Simulation summary

| Compound | Symmetry | Theory | Result |
|---|---|---|---|
| monoclinic Sr6Bi2SbN | P21/c, No. 14 | r2SCAN with spin–orbit coupling | valence-band spin splitting Δv 0.00 meV; linear-in-k valence-band spin-splitting parameter 0.00 eV Å; CB spin splitting 0.00 meV; spin-splitting coefficient α for conduction electrons 0.00 eV Å |
| tetragonal BaCa2SbAs | P4mm, No. 99 | r2SCAN with spin–orbit coupling | valence-band spin splitting Δv 12 meV; linear-in-k valence-band spin-splitting parameter 0.16 eV Å; CB spin splitting 0.00 meV |